DFT results

compound	system	method	result
[V(C3H2O4)(H2O)4]+ in aqueous media	octahedral, triplet, ligand bound by 2 carboxyl O; ligand, in any protonation state: malonate	ωB97M-V/SMD//B3LYP-D4 with no outer waters	IAO net charge q(V) 1.51 e; IAO partial charge summed over the malonate ligand -1.29 e; mean q_IAO per H₂O ligand 0.19 e; q_IAO(most positive H) 0.449 e; integrated spin density on V 1.96
[VF(OH)3(H2O)]- (solvent: water)	trigonal bipyramidal, triplet	ωB97M-V/SMD//B3LYP-D4 with no outer waters	IAO net charge q(V) 1.42 e; F ligand charge (IAO) -0.75 e; average OH ligand charge (IAO) -0.60 e; sum of IAO atomic charges over the coordinated water molecule 0.12 e; q_IAO(most positive H) 0.429 e; integrated spin density on V 1.98